r2SCAN gives orthorhombic CsLi2F3 (cesium lithium fluoride) (space group Immm) (on the lattice of RbLi2F3) (remark: without LO-TO splitting) an ω_max(Γ) of 467 cm-1.
HSE06 predicts that monoclinic Co2NiP6Si3 (space group C2) (+2.4% biaxial strain in the (010) plane, other dimensions held) has an energy relative to the unstrained structure of 14.32 meV per atom and a ⟨σ_∥⟩ (tension positive) of 5.649 GPa.
CHGNet 0.3.0 (machine-learned potential) predicts that wolframite-type ScNbO4 (space group P2/c) (+1% biaxial strain in the (001) plane) has a mean atomic volume of 12 Å³/atom.
HSE06 predicts that orthorhombic HgMg2SeTe3Zn (space group Amm2) has an E_form of -0.8 eV/atom.